Simulation summary

compound  case  theory  remark  result
gas-phase dissociative ionization e⁻ + SnHEt2 → SnHEt⁺ + C2H5 + 2 e⁻  -  B2GP-PLYP-D3(BJ)//ωB97X-D3(BJ)  not checked against measurements  thermodynamic threshold energy at 0 K 9.33 eV
amorphous Al2O3 with 7.2 OH per nm²  C atom (bonded to 2 H, C and Ga; one of 3 alike) of intact adsorbed GaEt3, coverage 0.90 per nm²  HSE06 ΔSCF on r2SCAN+rVV10 geometries  its lab check passed, but had no case like this; one small patch, and a learned potential made the glass; the surface is metastable, as it has a lower form  C 1s binding energy (referenced to the vacuum level of the adsorbate-free surface, calibrated to one measured line) 288.36 eV